rev-vdW-DF2 run on α-cristobalite SiO2(101) surface with 4.9 single silanol groups per nm², band of the umbrella of CH3 bonded to O (3 modes per cell) at the reacting site before the step O-Hf(OMe)3* + H2S → O-Hf(OMe)2(SH)* + MeOH (earlier: Hf(OMe)4 monomer binds at O-H and loses OMe as MeOH), simulation cell of 1.6 nm² (remark: such values missed their lab check in r2SCAN+rVV10) finished: ω_harm (intensity-weighted mean) = 1427 cm^-1